First-principles data

TiPdIn [P63/mmc] by r2SCAN+D3(BJ) => density of states within about 0.2 eV of the Fermi energy 0.699 states/eV per atom
RuRhAl2 [Fm-3m], Ni at the Rh position (Ni_Rh), 1 in 8 by r2SCAN (remark: doubtful) => substitution energy E_sub 0.78 eV
LiCa2NTe [P4/mmm] by r2SCAN => lattice parameter a 4.888 Å, lattice constant c 4.270 Å
HfTaB4 [P6/mmm], neutral Ta monovacancy (V_Ta), 54-atom cell by PBEsol => density of states within about 0.4 eV of the Fermi energy 0.172 states/eV per atom
Ca2Pt3AgGe4 [P-4m2], neutral Ca monovacancy (V_Ca), 30-atom cell by r2SCAN => mean radial displacement of the defect's first coordination shell (positive outward) -0.014 Å, largest displacement of a host atom 0.060 Å
Ni3AuC [Pm-3m], neutral antisite Ni on the C sublattice (Ni_C), 35-atom cell by r2SCAN => density of states within about 0.4 eV of the Fermi energy 0.737 states/eV per atom, spin polarization ratio near the Fermi energy -5.37 %, cell spin magnetic moment 0.819 μB, maximum spin magnetic moment on a single atom 0.379 μB
IrBiO4 [P-1] by r2SCAN+SOC => density of states within about 0.4 eV of the Fermi energy 0.499 states/eV per atom
Bi4Ge3O12 [I-43d], Si substituting for Bi, 1 in 8 by r2SCAN+D3(BJ)-ATM => cell spin magnetic moment 1 μB, maximum spin magnetic moment on a single atom 0.167 μB
Sc2GeTe4 [P-1] by r2SCAN => lattice parameter a 4.165 Å, lattice constant b 7.251 Å, lattice constant c 8.039 Å, theoretical density 5.312 g/cm3, avg. NN distance r_NN 2.917 Å, shortest interatomic distance d_min 2.878 Å
Ta4CoP [P4/mcc], neutral H interstitial defect (H_i), 24-atom cell by PBEsol => density of states within about 0.4 eV of the Fermi energy 0.702 states/eV per atom
BiAlF6 [R-3], neutral Bi vacancy, 32-atom cell by r2SCAN => cell spin magnetic moment 3 μB, maximum spin magnetic moment on a single atom 0.152 μB
Mg2In6Ga [Immm] by MACE-MPA-0 (machine-learned potential) => E_f -0.03 eV per atom